r²SCAN+SOC run on tetragonal InPd2Pt in #123 finished: density of states within about 0.2 eV of the Fermi level = 0.706 states/eV per atom, mean Fermi velocity = 3.852 10⁵ m/s
LDA run on tetragonal NiLaP in #109, at the lattice parameters of LaNiAs finished: density of states within about 0.2 eV of the Fermi level = 0.515 states/eV per atom
LDA run on AgTl2AsTe2 in I-4m2 finished: density of states within about 0.2 eV of the Fermi level = 0.180 states/eV per atom
HSE06 run on gamma-AlTi, shear strain of +1.2% between the [001] and [110] directions finished: density of states within about 0.2 eV of the Fermi level = 0.553 states/eV per atom, mean Fermi velocity = 5.435 10⁵ m/s, energy relative to the unstrained cell = 0.926 meV/atom, shear stress = 1.540 GPa